At the r²SCAN level, CsRb2MgCl5 (Immm) (on the lattice of CsRb2MgBr5) shows a frequency of the lowest Γ-point optical mode (negative values denote imaginary frequencies) of 15.93 1/cm, a direction-averaged optical dielectric constant of 2.245 and an isotropically averaged refractive index n(λ → ∞) of 1.498.